Computed values

Within TASK on r2SCAN geometries, boron-doped germanium (Fd-3m) with a substitutional dopant concentration of 8.1×10²⁰ cm⁻³ (1.85 at.%) (periodically repeated neutral dopants, lattice constants fixed at the undoped r2SCAN values, no SOC, L-point conduction band edge) (remark: the same calculation in HSE06 missed its lab check) is found to have a band-filling shift of the absorption edge for as many holes in the rigid bands of the dopant-free host of 0.735 eV, a hole optical mass from rigid-band filling of the pure host to the same carrier concentration of 0.274 m_0 and an unscreened ħω_p (undoped host, rigid bands, same hole concentration) of 2.02 eV. Within DFT (r2SCAN), GaN (P63mc) at a doping level of 1.2×10²¹ cm⁻³ (2.78% substitution of N by Te) (neutral dopants on a regular lattice, r2SCAN cell of the dopant-free crystal, SOC off) (remark: the same calculation in HSE06 missed its lab check) is found to have a Burstein–Moss shift ΔE_BM (undoped host, rigid bands, same electron concentration) of 1.526 eV, a rigid-band electron optical effective mass of the undoped host at equal carrier density of 0.463 m_0 and a bare plasma frequency ω_p of the pristine host under rigid-band n-type doping to the same carrier density of 1.91 eV. Within HSE06 on r2SCAN geometries, rhombohedral InGaZnO4 (R3m) with W substituting for 11.1% of the Ga (1.4×10²¹ dopants per cm³) (Ga and Zn on separate crystal planes, periodically arranged neutral dopants, cell fixed to the undoped r2SCAN one, site point group m, spin-orbit interaction omitted) (remark: this method missed its lab check; another form is close in energy, and other methods may prefer it) is found to have a Burstein–Moss shift ΔE_BM (undoped host, rigid bands, same electron concentration) of 1.341 eV, a rigid-band electron optical effective mass of the undoped host at equal carrier density of 0.455 m_0 and a bare plasma frequency ω_p of the pristine host under rigid-band n-type doping to the same carrier density of 2.03 eV. bulk InAs (F-43m) in which 3.7% of the arsenic sites are occupied by tellurium (impurity density 6.6×10²⁰ cm⁻³) (periodic impurity array (q = 0), undoped r2SCAN+rVV10 latt. params., w/o SOC) was studied in DFT (r2SCAN) (remark: the same calculation in HSE06 missed its lab check), where its Burstein–Moss shift ΔE_BM (undoped host, rigid bands, same electron concentration) equals 1.449 eV, its rigid-band electron optical effective mass of the undoped host at equal carrier density equals 0.239 m_0 and its bare plasma frequency ω_p of the pristine host under rigid-band n-type doping to the same carrier density equals 1.95 eV. Within DFT (r2SCAN), Ta-doped β-Ga2O3 (C2/m, 1.67% of Ga sites substituted, 6.3×10²⁰ cm⁻³) (neutral dopant in a periodic supercell, site coordinated by 6 O, undoped r2SCAN lattice parameters, without SOC) (remark: the same calculation in HSE06 missed its lab check) is found to have a Burstein–Moss shift ΔE_BM (undoped host, rigid bands, same electron concentration) of 0.845 eV, a rigid-band electron optical effective mass of the undoped host at equal carrier density of 0.390 m_0 and a bare plasma frequency ω_p of the pristine host under rigid-band n-type doping to the same carrier density of 1.50 eV. Within DFT (r2SCAN), GaN (P63mc) at a doping level of 1.2×10²¹ cm⁻³ (2.78% substitution of Ga by Ge) (neutral dopants on a regular lattice, r2SCAN cell of the dopant-free crystal, SOC off) (remark: the same calculation in HSE06 missed its lab check) is found to have a Burstein–Moss shift ΔE_BM (undoped host, rigid bands, same electron concentration) of 1.526 eV, a rigid-band electron optical effective mass of the undoped host at equal carrier density of 0.463 m_0 and a bare plasma frequency ω_p of the pristine host under rigid-band n-type doping to the same carrier density of 1.91 eV. SnO2 (P42/mnm) with Cl on 1.56% of the O sites (8.6×10²⁰ cm⁻³) (periodic array of neutral dopants, at the undoped r2SCAN lattice, site symmetry mm2, no spin-orbit coupling) was studied in HSE06 on r2SCAN geometries (remark: this method missed its lab check; another form is close in energy, and other methods may prefer it), where its Burstein–Moss shift ΔE_BM (undoped host, rigid bands, same electron concentration) equals 1.295 eV, its rigid-band electron optical effective mass of the undoped host at equal carrier density equals 0.361 m_0 and its bare plasma frequency ω_p of the pristine host under rigid-band n-type doping to the same carrier density equals 1.81 eV. rhombohedral InGaZnO4 (R3m) with H substituting for 6.25% of the O (3.1×10²¹ dopants per cm³) (crystal with Ga and Zn in separate layers, periodic array of neutral dopants, site beside 1 Ga and 3 Zn, at the undoped r2SCAN lattice, no spin-orbit coupling) was studied in DFT (r2SCAN) (remark: the same calculation in HSE06 missed its lab check), where its Burstein–Moss shift ΔE_BM (undoped host, rigid bands, same electron concentration) equals 1.984 eV, its rigid-band electron optical effective mass of the undoped host at equal carrier density equals 0.659 m_0 and its bare plasma frequency ω_p of the pristine host under rigid-band n-type doping to the same carrier density equals 2.53 eV. R3m-structured InGaZnO4 with 4.9×10²⁰ Zr atoms per cubic centimeter in place of 4% of its Ga atoms (non-SOC calculation, crystal with distinct Ga and Zn layers, ordered array of charge-neutral dopants, undoped lattice constants from r2SCAN) was studied in TASK on r2SCAN geometries (remark: the same calculation in HSE06 missed its lab check), where its Burstein–Moss shift ΔE_BM (undoped host, rigid bands, same electron concentration) equals 0.721 eV, its rigid-band electron optical effective mass of the undoped host at equal carrier density equals 0.369 m_0 and its bare plasma frequency ω_p of the pristine host under rigid-band n-type doping to the same carrier density equals 1.35 eV. Within TASK on r2SCAN geometries, bulk InP (F-43m) in which 1.56% of the phosphorus sites are occupied by carbon (impurity density 3.1×10²⁰ cm⁻³) (periodic impurity array (q = 0), undoped r2SCAN+rVV10 latt. params., w/o SOC) (remark: the same calculation in HSE06 missed its lab check) is found to have an optical band gap widening of 0.127 eV, a free-hole optical mass m_opt of 0.497 m_0 and an unscreened plasma frequency of 0.923 eV. Within DFT (r2SCAN), bulk InP (F-43m) in which 1.56% of the indium sites are occupied by silicon (impurity density 3.1×10²⁰ cm⁻³) (periodic impurity array (q = 0), undoped r2SCAN+rVV10 latt. params., w/o SOC) (remark: the same calculation in HSE06 missed its lab check; the sampled k-points may miss some valleys) is found to have an optical band gap widening (undoped host, same electron concentration, jellium background) of 0.887 eV, an optical mass of the pristine host at the same free-electron density with compensating jellium of 0.258 m_0 and an unscreened plasma energy E_p of the undoped host with an equal conduction-electron density on a uniform positive background of 1.28 eV. thallium-doped germanium (Fd-3m) with a substitutional dopant concentration of 3.4×10²⁰ cm⁻³ (0.781 at.%) (periodically repeated neutral dopants, lattice constants fixed at the undoped r2SCAN values, no SOC, L-point conduction band edge) was studied in DFT (r2SCAN) (remark: the same calculation in HSE06 missed its lab check), where its band-filling shift of the absorption edge for as many holes in the rigid bands of the dopant-free host equals 0.421 eV, its hole optical mass from rigid-band filling of the pure host to the same carrier concentration equals 0.267 m_0 and its unscreened ħω_p (undoped host, rigid bands, same hole concentration) equals 1.33 eV.